Computed values

Task: estimate the r2SCAN+SOC result for the (001) surface plane of β-Mn-type Al2Mo3C (5.1-Å-thick slab).
Answer: WF 4.21 eV

Task: estimate the r2SCAN+D3(BJ) result for Ta2PdS4Te2 (C2/m).
Answer: average distance from Te to its 3 nearest neighbors 2.758 Å

Task: estimate the HSE03 result for the (100) surface plane of Mn3B4 (Immm) (7.3-Å-thick slab).
Answer: density of states within about 0.2 eV of the Fermi energy 0.257 states/eV per atom, spin polarization near the Fermi level -26.18 % and largest local magnetic moment (spin contribution) 3.676 Bohr magnetons

Task: estimate the HSE06 hybrid DFT result for CuTi3 (Pm-3n).
Answer: density of states within about 0.4 eV of the Fermi energy 0.746 states/eV per atom

Q: What does DFT (PBEsol) give for the (100) surface plane of GaInPd2Ca (P4/nmm) (8.7-Å-thick slab)?
A: The WF is 3.90 eV.

Q: What does mBEEF give for the (100) surface plane of NbK2RbO4 (I-42m) (14.8-Å-thick slab)?
A: The electron affinity χ is 2.06 eV.

Task: estimate the HSE06 hybrid DFT result for V2BiYO8 (I-4m2).
Answer: density 5.303 g/cm3, mean nearest-neighbor separation 1.810 Å, lattice parameter a 7.218 Å, unit-cell parameter c 6.343 Å, average distance from Bi to its 8 nearest neighbors 2.430 Å and average distance from Y to its 8 nearest neighbors 2.386 Å

Task: estimate the r2SCAN meta-GGA result for the (110) surface plane of In4PdCe (Cmcm) (4.4-Å-thick slab).
Answer: surface energy 0.90 J/m²